Within DFT-HSE06, BCuO2 (No. 122) is found to have an enthalpy of formation of -1.6 eV/atom.
B6HfTi2 (No. 191) (element: Hf) was studied in r²SCAN+rVV10, harmonic, where its min. optical phonon freq. at Γ (DFT-r2SCAN, neg. if imag.) equals 173 cm^-1, its r2SCAN wavenumber of the highest optical mode at Γ excluding the non-analytical term equals 885 cm^-1, its minimum r2SCAN phonon frequency at cell-doubling zone-boundary points (negative if imaginary) equals 84 cm^-1, its r2SCAN imaginary soft-mode frequency (most negative value, 0 if none) equals 0 cm^-1, its max. phonon freq. (r2SCAN) equals 888 cm^-1 and its ⟨ω_ph⟩ (r2SCAN) equals 532 cm^-1.
As2Mg3 (No. 137) was studied in HSE06 with spin-orbit coupling where it matters, at 300 K, where its HSE06 hole DOS mass equals 1.25 m₀.
CuGaS2 (No. 33) (bands: hse06, direction: fastest, kelvin: 300, field: 100, length: 50, alpha: 1.21) was studied in ensemble Monte Carlo (on r²SCAN's valleys corrected by HSE06, with an input set by hand) (remark: with an input chosen by hand), where its mean electron velocity over the first 50 nm of travel (E = 100 kV/cm) equals 2.57 10⁷ cm/s and its electron drift mobility in the field direction from Monte Carlo simulation equals 1000 cm²/Vs.